Task: estimate the DD-PBE0 on HSE06 geometries result for C on N's site next to a vacancy of N in BN [F-43m] (charge -1, spin 1/2, about Cs symmetry, nucleus: B with 4 N at 1.55 to 1.56 Å, 2.52 Å from the atom with the most spin, mean of 2 alike).
Answer: isotropic ¹¹B hyperfine coupling a 10.9 MHz, axial ¹¹B hyperfine coupling b (A∥ = a + 2b) 1.24 MHz, quadrupole coupling eQVzz/h of ¹¹B -0.10 MHz and net spin on the atom (in its Voronoi cell) 0.011 electrons